Compound & Case & Method & Remark & Passivation reaction energy (negative if exothermic) exchanging atoms with rhombohedral Sb and Ge (Fermi level at mid-gap of Si0.5Ge0.5) [eV] \\
\hline
a Ge dangling bond (backed by two Si and one Ge) with Sb in place of the Ge near the interface of SiO2 on relaxed Si0.5Ge0.5(001) & 0.9 Å into the Si0.5Ge0.5 from interface 1 & HISS & one site in one model; not checked against measurements & -1.00 \\